First-principles data

C9H9BrO3 (space group P2_1) by r²SCAN+rVV10 shifted to the HSE06 gap -> onset of direct absorption at 1 per μm 4.80 eV, calculated onset above band gap 0.20 eV, onset of direct absorption at 10 per μm 4.93 eV, direct absorption at 589 nm 0.00 per μm, efficiency of an ideal solar cell 0.5 μm thick by direct absorption 0.0 %
ScLiNa2Br6 (space group R3) by r²SCAN+rVV10 shifted to the HSE06 gap -> onset of direct absorption at 1 per μm 4.66 eV, calculated onset above band gap 0.08 eV, onset of direct absorption at 10 per μm 4.75 eV, direct absorption at 589 nm 0.00 per μm, efficiency of an ideal solar cell 0.5 μm thick by direct absorption 0.0 %
C6H14Cl4N2Pd (space group P-1) by r²SCAN+rVV10 shifted to the HSE06 gap -> onset of direct absorption at 1 per μm 3.59 eV, calculated onset above band gap 0.42 eV, onset of direct absorption at 10 per μm 4.65 eV, direct absorption at 589 nm 0.00 per μm, efficiency of an ideal solar cell 0.5 μm thick by direct absorption 1.7 %
BaCd2(AsO4)2 (space group R-3) by r²SCAN shifted to the HSE06 gap -> onset of direct absorption at 1 per μm 4.58 eV, calculated onset above band gap 0.79 eV, onset of direct absorption at 10 per μm 5.19 eV, direct absorption at 589 nm 0.00 per μm, efficiency of an ideal solar cell 0.5 μm thick by direct absorption 0.1 %
PuCuCs2Br6 (space group C2/m) by r²SCAN+rVV10 shifted to the HSE06 gap -> onset of direct absorption at 1 per μm 3.13 eV, calculated onset above band gap 0.09 eV, onset of direct absorption at 10 per μm 5.12 eV, direct absorption at 589 nm 0.00 per μm, efficiency of an ideal solar cell 0.5 μm thick by direct absorption 2.4 %
TaP4S6Cl5 (space group P-1) by r²SCAN+rVV10 shifted to the HSE06 gap -> onset of direct absorption at 1 per μm 3.03 eV, calculated onset above band gap 0.05 eV, onset of direct absorption at 10 per μm 3.14 eV, direct absorption at 589 nm 0.00 per μm, efficiency of an ideal solar cell 0.5 μm thick by direct absorption 4.2 %
HgCa2SrF8 (space group Pmmm) by r²SCAN shifted to the HSE06 gap -> onset of direct absorption at 1 per μm 6.19 eV, calculated onset above band gap 0.90 eV, onset of direct absorption at 10 per μm 6.44 eV, direct absorption at 589 nm 0.00 per μm, efficiency of an ideal solar cell 0.5 μm thick by direct absorption 0.0 %
PaTlCl5 (space group C2/c) by r²SCAN+rVV10 shifted to the HSE06 gap -> onset of direct absorption at 1 per μm 4.44 eV, calculated onset above band gap 1.17 eV, onset of direct absorption at 10 per μm 6.34 eV, direct absorption at 589 nm 0.00 per μm, efficiency of an ideal solar cell 0.5 μm thick by direct absorption 0.4 %
Ca7SBr12 (space group R-3) by r²SCAN+rVV10 shifted to the HSE06 gap -> onset of direct absorption at 1 per μm 5.68 eV, calculated onset above band gap 0.21 eV, onset of direct absorption at 10 per μm 5.97 eV, direct absorption at 589 nm 0.00 per μm, efficiency of an ideal solar cell 0.5 μm thick by direct absorption 0.0 %
CoBiF6 (space group P-1) by r²SCAN+U shifted to the HSE06 gap -> onset of direct absorption at 1 per μm 3.04 eV, calculated onset above band gap 0.10 eV, onset of direct absorption at 10 per μm 3.15 eV, direct absorption at 589 nm 0.00 per μm, efficiency of an ideal solar cell 0.5 μm thick by direct absorption 3.8 %
C14H12CdO7 (space group Ima2) by r²SCAN+rVV10 shifted to the HSE06 gap -> onset of direct absorption at 1 per μm 4.30 eV, calculated onset above band gap 0.01 eV, onset of direct absorption at 10 per μm 4.30 eV, direct absorption at 589 nm 0.00 per μm, efficiency of an ideal solar cell 0.5 μm thick by direct absorption 0.0 %
C5H12BrNO (space group P21/m) by r²SCAN+rVV10 shifted to the HSE06 gap -> onset of direct absorption at 1 per μm 6.36 eV, calculated onset above band gap 0.06 eV, onset of direct absorption at 10 per μm 6.49 eV, direct absorption at 589 nm 0.00 per μm, efficiency of an ideal solar cell 0.5 μm thick by direct absorption 0.0 %
CaNiPt3O8 (space group R-3m) by r²SCAN+U shifted to the HSE06 gap -> onset of direct absorption at 1 per μm 3.92 eV, calculated onset above band gap 0.28 eV, onset of direct absorption at 10 per μm 4.18 eV, direct absorption at 589 nm 0.00 per μm, efficiency of an ideal solar cell 0.5 μm thick by direct absorption 0.3 %
UP2O6F2 (space group P-3m1) by r²SCAN+rVV10 shifted to the HSE06 gap -> onset of direct absorption at 1 per μm 3.54 eV, calculated onset above band gap 0.11 eV, onset of direct absorption at 10 per μm 6.46 eV, direct absorption at 589 nm 0.00 per μm, efficiency of an ideal solar cell 0.5 μm thick by direct absorption 0.4 %
LiCeIn2Cl6 (space group C2/m) by r²SCAN+U shifted to the HSE06 gap -> onset of direct absorption at 1 per μm 5.06 eV, calculated onset above band gap 1.13 eV, onset of direct absorption at 10 per μm 5.84 eV, direct absorption at 589 nm 0.00 per μm, efficiency of an ideal solar cell 0.5 μm thick by direct absorption 0.0 %
C18H26K2N2O4S4 (space group P-1) by r²SCAN+rVV10 shifted to the HSE06 gap -> onset of direct absorption at 1 per μm 3.88 eV, calculated onset above band gap 0.03 eV, onset of direct absorption at 10 per μm 4.49 eV, direct absorption at 589 nm 0.00 per μm, efficiency of an ideal solar cell 0.5 μm thick by direct absorption 0.1 %